Computed values

LaAgNb2O7 [I-4m2]; r²SCAN; field gradient Vzz (Nb): -4.18 ×10²¹ V/m²; field gradient's asymmetry (Nb): 0.08; quadrupole coupling size (Nb): 32.4 MHz; highest NQR line (Nb): 5.39 MHz
tetragonal SrRhN [P4_2/mmc]; r²SCAN; field gradient Vzz (Sr): -4.20 ×10²¹ V/m²; field gradient's asymmetry (Sr): 0.00; quadrupole coupling size (Sr): 30.9 MHz; highest NQR line (Sr): 5.16 MHz; field gradient Vzz (Rh): -14.3 ×10²¹ V/m²; field gradient's asymmetry (Rh): 0.02
tetragonal EuNi2Si2N [I4/mmm]; r²SCAN; field gradient Vzz (Eu): 6.13 ×10²¹ V/m²; field gradient's asymmetry (Eu): 0.01; quadrupole coupling size (Eu): 134 MHz; highest NQR line (Eu): 40.1 MHz; field gradient Vzz (Ni): -2.78 ×10²¹ V/m²; field gradient's asymmetry (Ni): 0.01
monoclinic MgCoGa2 [P2_1/c]; r²SCAN; field gradient Vzz (Mg): -1.18 ×10²¹ V/m²; field gradient's asymmetry (Mg): 0.32; quadrupole coupling size (Mg): 5.70 MHz; highest NQR line (Mg): 1.68 MHz; field gradient Vzz (Co): 1.74 ×10²¹ V/m²; field gradient's asymmetry (Co): 0.41